{"compound": "Cl substituting for Cu at the coincidence interface of Al-terminated θ-CuAl2(001) with N-terminated WC-type TaN(0001)", "system": "substituting for Cu 2.1 Å from the interface plane, one solute atom per 1.08 nm², matched at 3:15 surface cells, rotated by 15°, TaN strained by 0.1% and -3.7%", "method": "r²SCAN", "remark": "not checked against measurements; an idealized interface, with no sites tried inside the TaN", "segregation energy from its most stable form, off the lattice sites beside an empty Cu site, in bulk CuAl2 (negative if bound) [eV]": -1.71}